At the a collision-limit estimate on PBE0-D3(BJ) with Lindemann falloff level, the gas-phase reaction Pt(acac)2 → Pt(acac) + acac (acac: acetylacetonate) (remark: not checked against measurements) shows a log10 of an upper bound on the rate constant in s⁻¹ (300 °C, in 100 Pa of N2) of -19.4.
At the r²SCAN level, an O atom (bonded to 2 Ga and 2 Zn; to 2 Ga and 1 Zn without the defect; 3.68 Å from the defect) at interstitial H (charge +1; as a hydroxyl; nearest metals Ga at 2.4 Å, Ga at 2.5 Å, Zn at 2.8 Å, Zn at 2.9 Å and Zn at 3.3 Å) in amorphous gallium-zinc oxide (2:1 Ga:Zn) (remark: such values missed their lab check; a learned potential made the glass; includes a lasting rearrangement of the glass) shows a quadrupole coupling C_Q of ¹⁷O of 3.40 MHz and a field-gradient asymmetry η of 0.60.